Simulation summary

Q: What does RPBE+D4 give for Ni substituting for Si at the coincidence interface of Pnma NiSi(010) with two sheets of graphene (one antisite defect per 1.13 nm², 4:21 surface-cell match, 12.6° rotation, graphene strains of 2.4% and 1%) (remark: not checked against measurements; an idealized interface, with no sites tried inside the graphene)?
A: The segregation energy at the most stable site, relative to a substitutional site in bulk NiSi (negative = favorable segregation) is -1.39 eV.

Q: What does PBEsol + Landauer transport give for interstitial F at the asymmetric 52.2° grain boundary (3 -4 0)/(2 -11 10) (Σ75) in fcc Cu (site ranked 3 of 62 from the most stable by a learned potential, 1.04 solute atoms per nm²) (remark: the same calculation in r2SCAN missed its lab check on pure metals' clean boundaries; may depend on the cell's size)?
A: The solute-induced increase in specific grain boundary resistance is 0.074 fΩ m², the specific resistance is 0.269 fΩ m², the mean electron reflectivity is 23.9 % and the G/A (Landauer) is 0.8892 ×10¹⁵ S/m².

Task: estimate the RPBE + Boltzmann transport result for θ-CuAl$_2$ (remark: the same calculation in r2SCAN missed its lab check).
Answer: electron mean free path in the a direction at 295 K, as the ρλ product over the electron-phonon resistivity 14.5 nm, electron mean free path in the c direction at 295 K, as the ρλ product over the electron-phonon resistivity 12.2 nm, current-weighted electron mean free path along the a axis at 295 K 15.6 nm and c-axis electron mean free path at 295 K (current-weighted average) 13.5 nm

Q: What does r2SCAN meta-GGA give for an O atom (bonded to 2 In and 2 Zn; 2.63 Å from the defect) at an O vacancy (charge 0; the missing O was bonded to 2 In, 1 Ga and 1 Zn; nearest metals Ga at 1.5 Å, In at 1.9 Å, Zn at 2.0 Å, In at 2.6 Å and Ga at 3.0 Å) in amorphous 3:1:2 indium-gallium-zinc oxide (remark: such values missed their lab check; a learned potential made the glass)?
A: The nuclear quadrupole coupling constant C_Q of ¹⁷O is 2.91 MHz and the asymmetry parameter η of the electric field gradient tensor is 0.47.

Task: estimate the B2GP-PLYP-D3(BJ)//ωB97X-D3(BJ) result for the electron-attachment-induced cleavage of vapor-phase MoHCl$_3$ into neutral MoCl$_3$ and the atomic hydrogen anion (remark: not checked against measurements).
Answer: thermochemical onset at 0 K 1.87 eV

Q: What does HSE06 hybrid DFT give for the tetragonal P42/nmc phase of HfO$_2$ with Sn on 6.25% of the cation sublattice and charge-uncompensated vacancies on 1.56% of the O sublattice (stress-free, Hf$_{30}$Sn$_2$O$_{63}$ SQS supercell, one configuration) (remark: not checked against measurements; the tetragonal cell is distorted, and is tetragonal only on average)?
A: The calculated energy band gap (counting any defect levels) is 4.1 eV.

Task: estimate the r2SCAN+rVV10 result for polar orthorhombic (Pca21) Hf0.5Zr0.5O2 with Y on 6.25% of the cation sites and Ta on 6.25% of the cation sites ((001) film at +2% biaxial strain, one quasi-random Hf14Zr14Y2Ta2O64 cell) (remark: not checked against measurements).
Answer: orientationally averaged static dielectric constant, clamped cell 26.2, clamped out-of-plane dielectric constant of the film (static) 26.8, tr(ε$_∞$)/3 4.89, static k value along the long a-axis at fixed strain 21.6, static dielectric constant along b at fixed strain 30.4 and static dielectric constant parallel to the polarization axis c at constant strain 26.8

Q: What does LC-ωPBE-D3(BJ)/SMD//B3LYP-D4 with no outer waters give for [Sb(OH)$_6$]⁻ + HF = [SbF(OH)$_5$]⁻ + H$_2$O (aqueous) (remark: not checked against measurements, and ωB97M-V/SMD's mean absolute error on binding constants is 8.1 log units)?
A: The log10(K$_{eq}$) at T = 25 °C is 8.7.

Task: estimate the harmonic transition-state theory on RPBE//rev-vdW-DF2 result for the reaction H2* + Cl* → HCl* + H* on Si-terminated tetragonal MoSi2(112).
Answer: log10 of the forward reaction rate per site in s⁻¹ at unit coverages and 200 °C -3.5, log10 of the forward reaction rate per site in s⁻¹ at unit coverages and 300 °C -1.3, log10 of the forward reaction rate per site in s⁻¹ at unit coverages and 400 °C 0.3 and log10 of the reverse rate constant in s⁻¹ at 300 °C, per site at unit coverages 7.7

Q: What does CCSD(T)//ωB97X-D3(BJ) give for the gas-phase dissociation GaEt3 → GaEt2 + C2H5 (remark: not checked against measurements)?
A: The bond dissociation energy (BDE) at 0 K is 3.06 eV.

Task: estimate the r2SCAN+rVV10 result for the reaction OH* + aniline → NHPh* + H2O on α-cristobalite SiO2(101) with 4.9 single silanols per nm² (1.63 nm² cell) (remark: this method missed its lab check on barriers).
Answer: surface reaction barrier starting from the adsorbed state 1.72 eV and apparent barrier (transition state vs. separated reactants) 0.87 eV

Q: What does CCSD(T)//PBE0-D3(BJ) give for the gas-phase reaction [AlCl2(NH2)]2 → 2 AlCl2(NH2) (remark: not checked against measurements)?
A: The ΔH$_{diss}$ at 298 K is 276.6 kJ/mol.